## TaCr2Mn [F-43m], (111) plane strained biaxially by -1.2%
r2SCAN results
calculated band gap: 0.00 eV

## WNi2Ag [P4/mmm]
MACE-MPA-0 (machine-learned potential) results
energy of formation: 0.10 eV/atom

## LuRhAu2 [P4/mmm]
PBEsol results
volume: 17.1 Å³/atom

## LiBiTi2O6 [P4mm]
r2SCAN results
volume: 12.7 Å³/atom

## Ca4SSe3 [P4/mmm]
HSE06 results
calculated band gap: 3.07 eV

## Mn2P [P4/nmm]
HSE06 results
remark: not the ground state
net moment: 2.94 μB/atom

## CsRbLi2ZrSe4 [P2]
r2SCAN results
volume: 31.4 Å³/atom

## Sc5Ga3N8 [Pmmm]
HSE06 results
energy of formation: -1.28 eV/atom

## CsHS [R3m]
optPBE-vdW results
volume: 30.9 Å³/atom

## KCoO2 [P4/nmm], (001) plane strained biaxially by -1%
r2SCAN results
remark: not the ground state
net moment: 1.00 μB/atom

## IrNiSn4 [P4/mmm]
LDA results
volume: 20.1 Å³/atom

## MgGeP2 [I-42d], +2% biaxial strain in the (100) plane, other dimensions held
SevenNet-0 (machine-learned potential) results
remark: without LO-TO splitting
top optical phonon: 316 cm-1

## Y4Ti4Ga3Ge [I4mm], on the lattice of Y4Ti4Si3Ge
r2SCAN results
density of states within about 0.4 eV of the Fermi level: 1.053 states/eV per atom

## SnCd2Zn3Te6 [P3m1]
GW (G0W0 from r2SCAN) results
calculated band gap: 1.29 eV

## RuAg [P3m1], on the lattice of RuIr
HSE06 results
density of states within about 0.2 eV of the Fermi level: 0.643 states/eV per atom

## ScTiNO2 [I212121]
HISS results
lowest optical phonon at the zone centre (negative if imaginary): -46.85 cm⁻¹